Q: What does r²SCAN give for interstitial H in amorphous In-Ga-Zn oxide (In:Ga:Zn = 3:1:1) (charge +1, as a hydroxyl whose O is bonded to Ga at 2.04 Å, In at 2.28 Å, In at 2.34 Å, with the next O 2.14 Å from H) (remark: a learned potential made the glass; this method's wavenumbers just missed their lab check)?
A: The harmonic O-H stretch wavenumber is 3488 cm-1, the O-H bond length is 0.979 Å and the Bader charge of H is 0.60 e.

Task: estimate the LAK + Boltzmann transport with a constant mean free path result for BaMg₄Ge₃ (P4/mmm) (r2SCAN-relaxed structure) (remark: not checked against measurements; its Fermi surface is small, so slight doping could change this greatly).
Answer: transverse orbital magnetoresistance Δρ/ρ (averaged over three axes, with field times mean free path at 100 T nm) 5.9 %, transverse orbital magnetoresistance Δρ/ρ (averaged over three axes, with field times mean free path at 1000 T nm) 200 %, longitudinal orbital magnetoresistance Δρ/ρ (averaged over three axes, with field times mean free path at 100 T nm) 0.23 % and longitudinal orbital magnetoresistance Δρ/ρ (averaged over three axes, with field times mean free path at 1000 T nm) 1.4 %

Q: What does r²SCAN give for wz-Al₀.₈₃Sc₀.₁₇N with a cation-site In concentration of 12.5% (stress-free, single Al₃₄Sc₈In₆N₄₈ special quasirandom structure, lowest-barrier path found without constraints for polarization reversal in 48 formula units) (remark: not checked against measurements)?
A: The switching barrier is 72.6 meV per formula unit.

Q: What does LAK ΔSCF on r2SCAN geometries give for a random atom in amorphous phase of In-Ga-Zn-O with 5:1:6 cation stoichiometry (pristine) (remark: not checked against measurements; a learned potential made the glass)?
A: The core-level Ga 2p binding-energy shift (relative to its element's mean in the defect-free film, mean over 8 sites) is -0.04 eV, the core-level Ga 2p binding-energy shift (relative to its element's mean in the defect-free film, lowest of 8 sites) is -0.19 eV, the core-level Ga 2p binding-energy shift (relative to its element's mean in the defect-free film, highest of 8 sites) is 0.18 eV, the scatter (1σ) of the core-level Ga 2p binding-energy shift (over 8 sites) is 0.15 eV, the core-level Ga 2p binding-energy shift (relative to its element's mean in the defect-free film, mean over the 5 sites where it's bonded to 4 O) is -0.06 eV and the core-level Ga 2p binding-energy shift (relative to its element's mean in the defect-free film, mean over the 3 sites where it's bonded to 5 O) is -0.01 eV.

Task: estimate the r²SCAN result for Al at the Σ13 symmetric tilt grain boundary of bcc Mo with boundary plane (510) and tilt axis [001] (areal solute density 1/0.76 nm⁻²) (remark: this method missed its lab check).
Answer: segregation energy from a substitutional site in bulk Mo (negative if bound) (most stable site) -0.31 eV

Q: What does transition-state theory on r2SCAN+rVV10 give for methoxo(methyl)bis(methylcyclopentadienyl)hafnium adsorbed on bare Cu(111) (1.48 nm² cell, gas at 10 Pa)?
A: The log10 of the equilibrium fractional coverage by the intact molecule, ignoring reactions (250 °C) is -3.2.

Q: What does GGA-PBEsol give for wurtzite ZnO with Mg on 66.7% of the cation sites ((0001) film at +1% biaxial strain, one quasi-random Mg32Zn16O48 cell) (remark: not checked against measurements)?
A: The longitudinal sound speed along c at open circuit is 6.85 km/s.

Q: What does r2SCAN with semicore states give for an O atom (bonded to 3 In and 1 Ga at 2.03 to 2.50 Å) in amorphous form of InGaZnO₄ (quenched structure 4, no defects) (remark: such values missed their lab check; a learned potential made the glass)?
A: The quadrupole coupling C_Q of ¹⁷O is 5.11 MHz.

Task: estimate the transition-state theory on optB88-vdW//r2SCAN+rVV10 result for the reaction OH* + PhCOOH → C7H5O2* + H2O (PhCOOH = benzoic acid) on a-SiO₂ (4.1 OH/nm²) (supercell area 1.45 nm², p_gas = 10 Pa) (remark: r2SCAN+rVV10 missed its lab check on sticking probabilities; an unconfirmed saddle; one patch of a glass that a learned potential made; the slab has a lower form; with estimated vibrations).
Answer: log10 of the net rate per site in s⁻¹, ignoring competing reactions (150 °C) -0.6, log10 of the net rate per site in s⁻¹, ignoring competing reactions (250 °C) 1.9, log10 of the net rate per site in s⁻¹, ignoring competing reactions (350 °C) 1.7 and log10 of the net rate per site in s⁻¹, ignoring competing reactions (450 °C) 1.5

Task: estimate the r2SCAN+rVV10 result for one H2O molecule in glassy SiO_x at x = 1.5 (Si₄₄O₆₆ structural model) (at the transition state in the bottleneck of one simulation cell, within a ring of 7 Si and 5 O, centered 2.29 Å from the nearest atom of the unperturbed glass, shortest contact H···O 1.67 Å) (remark: the glass is a bond-switching model).
Answer: Bader charge of the molecule -0.01 e, longest bond length in the molecule 0.971 Å, largest displacement of an atom of the glass 0.38 Å and strain energy of the glass 0.43 eV

Task: estimate the PBE0-D3(BJ)//ωB97X-D3(BJ) result for gaseous SiMe3(dmae) (name: (2-dimethylaminoethoxy)trimethylsilane) (remark: not checked against measurements).
Answer: vertical ionization energy 8.12 eV and adiabatic ionization energy 7.16 eV

Q: What does optB88-vdW//rev-vdW-DF2 give for the reaction Al(N(CH3)2)2I* → Al(N(CH3)2)I* + N(CH3)2* on Al-terminated θ-CuAl2(001) (remark: the same calculation in rev-vdW-DF2 missed its lab check)?
A: The activation barrier from the adsorbed reactant is 0.90 eV and the energy of the transition state relative to the gas-phase reactant is -2.05 eV.

Task: estimate the r2SCAN ΔSCF on r2SCAN+rVV10 geometries result for a Hf atom (bonded to 4 F, and to O of the surface) of intact adsorbed HfF4 on Ru(0001)-(2×2) with 0.25 ML of O in hcp sites (surface concentration Γ = 0.99 nm⁻²) (remark: not checked against measurements; less sure for a transition metal in a compound).
Answer: core-level Hf 4f7/2 binding-energy shift (relative to Hf bonded to 4 F in gaseous HfF4, after adding the adsorbate-free surface's work function) -3.49 eV, initial-state part of the Hf 4f7/2 shift (relative to Hf bonded to 4 F in gaseous HfF4, after adding the adsorbate-free surface's work function) -0.41 eV and final-state (screening) part of the Hf 4f7/2 shift (relative to Hf bonded to 4 F in gaseous HfF4, after adding the adsorbate-free surface's work function) -3.08 eV

Task: estimate the transition-state theory on HSE06-D3(BJ)//r2SCAN+rVV10 with a CCSD(T) cluster correction result for the reaction Si-H* + SiCl4 → Si-SiCl3* + HCl (ligand exchange on a hydrogen-ended surface) on H/Si(111) at a coverage of one H on each first-layer Si (periodic cell with a 1.15 nm² cross section) (remark: not checked against measurements).
Answer: log10 of the rate of crossing the barrier in s⁻¹ (from the gas at 1 Torr, per free site, 100 °C) -33.0, log10 of the rate of crossing the barrier in s⁻¹ (from the gas at 1 Torr, per free site, 200 °C) -25.5, log10 of the rate of crossing the barrier in s⁻¹ (from the gas at 1 Torr, per free site, 300 °C) -20.6, log10 of the rate of crossing the barrier in s⁻¹ (from the gas at 1 Torr, per free site, 400 °C) -17.2, log10 of the rate constant of crossing the barrier in s⁻¹ (from the adsorbed state, 100 °C) -26.2 and log10 of the rate constant of crossing the barrier in s⁻¹ (from the adsorbed state, 200 °C) -17.9

Q: What does r2SCAN+rVV10//rev-vdW-DF2 give for scission of CH₃CH(CH₂)NCHCNC(CH₂)CH₃* into CH₃CH(CH₂)NCHCNC(CH₂)CH₂* and H* on the (100) face of the δ phase of Ni₂Si terminated by Ni (axes b < a < c) (remark: the same calculation in rev-vdW-DF2 missed its lab check)?
A: The activation barrier from the adsorbed reactant is 0.89 eV.

Task: estimate the r²SCAN result for a Zn atom (bonded to 4 O; 2.97 Å from the defect) at interstitial H (charge +1; as a hydroxyl; nearest metals Zn at 2.4 Å, Zn at 2.6 Å, Zn at 2.6 Å, Zn at 3.0 Å and Ga at 3.0 Å) in amorphous Ga-Zn-O with Ga:Zn = 1:5 (remark: such values missed their lab check; a learned potential made the glass; the sign means little, as η is near 1).
Answer: quadrupole coupling C_Q of ⁶⁷Zn 19.0 MHz and field-gradient asymmetry η 0.90

Task: estimate the transition-state theory on PBE0-D3(BJ) result for the gas-phase reaction As(OMe)3 + NH3 → As(NH2)(OMe)2 + MeOH (remark: not checked against measurements; the barrier from the reactants' complex may be much higher).
Answer: log10 of the rate per molecule in s⁻¹ under 100 Pa of the co-reactant (200 °C) -11.3, log10 of the rate per molecule in s⁻¹ under 100 Pa of the co-reactant (300 °C) -9.0 and log10 of the rate per molecule in s⁻¹ under 100 Pa of the co-reactant (400 °C) -7.3

Q: What does HSE06 (relaxed in HSE06) give for F_O in amorphous In-Ga oxide (In:Ga = 3:1) (oxygen position formerly bound to gallium (1.85 Å) and indium (2.17, 2.31, 2.32 Å), electron chemical potential at the CBM, atomic references ½F₂ and ½O₂) (remark: a learned potential made the glass; not checked against measurements; one site in one model; includes a lasting rearrangement of the glass)?
A: The formation energy (charge -1) is 2.47 eV.

Task: estimate the GGA-PBEsol result for polar o-ZrO₂ co-doped on the cation sublattice with Lu (3.12%) and Nb (3.12%) (zero stress, single Zr₃₀LuNbO₆₄ SQS, homogeneous polarization switching via Pbcm, O ions crossing the cation planes) (remark: not checked against measurements).
Answer: switching barrier 134.3 meV per formula unit, energy of the reversed state relative to the start, with the dopants left in place 0.1 meV per formula unit and spontaneous polarization (half the charge switched along c) 66.3 μC/cm²

Q: What does rev-vdW-DF2 give for the SiH₃/CoSi₂(111) adsorption system, bare substrate with Si-Co-Si trilayer termination (intact molecule, surface coverage 0.91 nm^-2) (remark: not checked against measurements)?
A: The adsorption energy (negative if bound) is -2.54 eV.

Task: estimate the r2SCAN + one-dimensional multiphonon theory with HSE06 coupling result for Si replacing Ga next to Cd replacing Ga in GaN (gallium nitride) (M_tot = 1 μ_B at q = +1, M_tot = 0 μ_B at q = 0) (remark: one charge would lose its carrier to a band; depends on the cell's size; such values missed their lab check badly, and real capture can be far faster).
Answer: direct multiphonon capture cross-section at 300 K (hole capture at charge 0) 5.2e-19 cm²

Task: estimate the PBEsol on HSE06 geometries result for the O vacancy next to F replacing O in monoclinic zirconia (P2₁/c) (charge 0, spin 1/2, on the O site with 4 Zr at a mean 2.21 Å and the O site with 3 Zr at a mean 2.09 Å, about C1 symmetry, nucleus: Zr with 7 O at 2.04 to 2.29 Å, 5.81 Å from the atom with the most spin) (remark: not checked against measurements).
Answer: quadrupole coupling eQVzz/h of ⁹¹Zr -23.3 MHz

Q: What does PBEsol ΔSCF on r2SCAN+rVV10 geometries give for a C atom (in C9H17N2Zr; bonded to 3 H and N; one of 4 alike) of the adsorbed product of the step N-H* + ZrCp(NMe2)3 → N-Zr(C5H5)(NMe2)2* + HNMe2 on β-Si₃N₄(0001) surface with 6.0 NH₂ and 6.0 NH groups per nm² (surface concentration Γ = 0.67 nm⁻²) (remark: its lab check passed, but had no case like this; the product may have lower forms)?
A: The core-level C 1s binding energy (from the vacuum level of the adsorbate-free surface, calibrated to one measured line) is 289.71 eV.

Task: estimate the ωB97M-V//ωB97X-D3(BJ) result for the gas-phase dissociation AcOtBu⁻ (in loosely held pieces) → CH3C(O)OC(CH3)2 + CH3⁻ (parent molecule: tert-butyl acetate) (remark: not checked against measurements; the ion is at best metastable).
Answer: dissociation energy at 0 K 3.48 eV

Q: What does ωB97M-V/SMD//B3LYP-D4 give for the HF-aided aqueous reaction of water with the SiO₂ model cluster SiF₃-OSiH₃ that breaks the Si–O bond (3 additional explicit water molecules, 1 M etchant, associative mechanism) (remark: this method missed its lab check; in ωB97M-V/SMD it lies below a neighboring minimum, so is no barrier from that side)?
A: The Gibbs energy of the third transition state relative to the separated reactants (2 H transfers, 25 °C) is 33.8 kJ/mol.

Q: What does HSE06-D3(BJ)//r2SCAN+rVV10 give for the reaction BH3(g) → BH2* + H* (dissociative adsorption) at the two atoms of one dimer (bare Si and bare Si) on clean silicon (001) 2×1 surface with one phosphorus atom in the nearest like top-layer site not bonded to the site (2.36 nm² slab cell) (remark: not checked against measurements)?
A: The adsorption energy before reaction (negative if bound) is -2.18 eV and the reaction energy (from the separated reactants to the product) is -2.15 eV.

Q: What does r2SCAN-D4//ωB97X-D3(BJ) give for the gas-phase DEA channel SbH₂(SH) + e⁻ → SbH₂⁻ + SH (remark: not checked against measurements)?
A: The thermochemical threshold energy at 0 K is 1.17 eV.

Q: What does LDA give for Pca21-phase ZrO₂ with tin on 3.12% of its cation sites and charge-uncompensated vacancies on 3.12% of its O sites (zero stress, single Zr₃₁SnO₆₂ SQS, homogeneous polarization switching via Pbcm, O ions crossing the cation planes) (remark: not checked against measurements)?
A: The switching barrier is 114.0 meV per formula unit, the energy of the reversed state relative to the start, with the dopants left in place is 12.6 meV per formula unit and the spontaneous polarization (half the charge switched along c) is 65.3 μC/cm².

Task: estimate the DD-PBE0 result for a doubly H-occupied O vacancy in amorphous indium gallium zinc oxide (In:Ga:Zn = 2:1:3) (site mean) (remark: a learned potential made the glass; not checked against measurements).
Answer: reaction energy per H of filling the vacancy from H2 gas (negative if favourable) (charge 0 when empty and 0 when filled, Fermi level at the conduction band minimum) 0.18 eV and reaction energy per H of filling the vacancy from H2 gas (negative if favourable) (charge +2 when empty and 0 when filled, Fermi level at the conduction band minimum) 0.06 eV

Task: estimate the ωB97M-V/SMD//B3LYP-D4 result for the second intermediate in the aqueous cleavage of the Ge-Ge bond of GeF3-GeH3 (a cluster model of germanium) by water (3 further explicit waters, in pure water, associative path; at this point: adduct).
Answer: Ge-Ge Wiberg bond order (bond to the leaving group) 0.90, intrinsic atomic orbital charge on the central Ge 1.43 e and intrinsic atomic orbital charge on the leaving Ge 0.28 e

Q: What does r2SCAN+rVV10//rev-vdW-DF2 give for the conversion of adsorbed MoO₂Br₂ and adsorbed SiH₃ into adsorbed MoO₂Br and adsorbed SiH₃Br on Si-terminated tetragonal MoSi₂(112) (remark: this method puts whole depositions too far uphill; the surface itself rearranges)?
A: The reaction energy (each species adsorbed separately) is 0.04 eV.

Q: What does r²SCAN give for L12 ScGa₃ (remark: not checked against measurements)?
A: The product ρλ of resistivity and mean free path (constant mean free path) is 9.22 ×10⁻¹⁶ Ω m².